bare Ru(0001), reaction HfCp(NMe2)3 → C11H22HfN3* + H* (by C-H scission; HfCp(NMe2)3 = (cyclopentadienyl)tris(dimethylamido)hafnium) at a full inhibitor layer of (dimethylamino)dimethyl(octyl)silane (bound by SiMe2(nOct)(NMe2) → SiC12H28N* + ½ H2; 1.9 per nm²), less one molecule per cell,, 1.57 nm² cell, gas at 10 Pa by transition-state theory on optB88-vdW//r²SCAN+rVV10 (remark: not checked against measurements; assumes that the H is carried off; the reference layer relaxed to a lower form; with estimated vibrations) → log10 of the net rate per site in s⁻¹, ignoring competing reactions (150 °C) -3.2, log10 of the net rate per site in s⁻¹, ignoring competing reactions (250 °C) -2.9, log10 of the net rate per site in s⁻¹, ignoring competing reactions (350 °C) -3.5
bare TiN(100), reaction Ru(PhEt)(Et-chd) → Ru(PhEt)* + Et-chd* (Ru(PhEt)(Et-chd) = (1-ethyl-1,4-cyclohexadiene)(ethylbenzene)ruthenium) at a full inhibitor layer of trimethoxy(propyl)silane (bound by Si(nPr)(OMe)3 → SiC5H13O2* + CH3O*; 1.7 per nm²), less one molecule per cell,, 1.78 nm² cell, gas at 10 Pa by transition-state theory on optB88-vdW//r²SCAN+rVV10 (remark: not checked against measurements; a by-product's leaving isn't counted; from a constrained structure, not a true saddle; the top may be a constrained point on the way into the layer; with estimated vibrations) → log10 of the net rate per site in s⁻¹, ignoring competing reactions (150 °C) -0.1, log10 of the net rate per site in s⁻¹, ignoring competing reactions (250 °C) -0.2, log10 of the net rate per site in s⁻¹, ignoring competing reactions (350 °C) -0.3